Calculated properties

We ran r2SCAN+rVV10 on Mn3Si (trimanganese silicide) (space group Pm-3m) (fixed Mn3Ge cell) and found that its magnetic moment is 2.31 μB/atom. We ran SevenNet-l3i5 (machine-learned potential) on Cs2Ga2SeTe3 (space group C2) (remark: without LO-TO splitting) and found that its highest phonon wavenumber at q = 0 (without LO–TO splitting) is 212 cm^-1. We ran PBEsol on W2BiAuO8 (space group P-1) and found that its formation energy is -1.68 eV atom⁻¹. When MgZr3 (space group P63/mmc) is calculated with HSE06, the formation energy is 0.08 eV atom⁻¹. We ran PBEsol on CuLa2Ge (space group Fm-3m) and found that its formation energy is -0.45 eV atom⁻¹. We ran PET-MAD-S 1.6 (machine-learned potential) on Mg4KSb3 (space group R-3m) (remark: without LO-TO splitting) and found that its highest phonon wavenumber at q = 0 (without LO–TO splitting) is 307 cm^-1. When SnSiP2 (space group I-42d) (on the lattice of ZnSiP2) is calculated with HSE06, the calculated Eg is 0.00 eV. When Cu2O (dicopper oxide) (space group Pn-3m) (biaxial ε∥ = +3%, (110) plane) is calculated with r2SCAN, the calculated Eg is 0.64 eV. When unstrained Cu2O (cuprite, Pn-3m) is measured, the band gap is 2.1 eV. When alpha-copper indium diselenide (biaxial ε∥ = +2.4%, (110) plane) is calculated with r2SCAN, the calculated Eg is 0.00 eV. Measurements on unstrained CuInSe2 (chalcopyrite, I-42d) find a band gap of 1.0 eV (298 K). When Zn2Hg2SeTe3 (space group P3m1) is calculated with MACE-MPA-0 (machine-learned potential), the G_VRH is 16.33 GPa, the isotropic Young's modulus in the Voigt–Reuss–Hill (VRH) scheme is 43.25 GPa, the elastic constant C11 is 63.90 GPa, the elastic constant C12 is 33.65 GPa, the elastic constant C13 is 24.82 GPa and the elastic constant C33 is 73.88 GPa. We ran G0W0+BSE on MgCN2 (magnesium cyanamide) (space group R-3m) (+0.5% uniaxial deformation along [0001]) and found that its binding energy of the lowest zero-momentum exciton is 1.493 eV and its n(589 nm) with excitonic effects is 1.814. We ran HISS on Hg2PbSeTe2 (space group P3m1) and found that its calculated Eg is 0.00 eV. We ran r2SCAN on MgGeP2O8 (space group C2/m) (+2% strain along the [001] axis, no transverse cell relaxation) and found that its ⟨dNN⟩ is 1.592 Å, its shortest Mg–neighbor distance in the first coordination shell is 1.972 Å and its longest Mg bond length in the first coordination shell is 2.259 Å. When AlInCu2Ni2Ti2 (space group P-4m2) (fixed Ti2Pt2Cu2InAl cell) is calculated with PBEsol, the ab-plane electron-phonon resistivity at 300 K is 50.34 μΩ-cm, the phonon contribution to the c-axis resistivity at 300 K is 65.70 μΩ-cm, the λe-ph is 0.371 and the electron mean free path (EMFP) at 300 K is 3.693 nm. When ScNiRh2B2 (space group Cccm) is calculated with HSE06 (remark: doubtful: the cell and its end members may not have kept one structure), the enthalpy of mixing ΔH_mix from the P6/mmm end members ScRh3B2 and ScNi3B2 is 5.340 meV per atom. We ran LDA on Zn2Rb2OSe2 (space group C2/m) (+2% uniaxial deformation along [100]) and found that its volume per atom is 22.7 A^3/atom.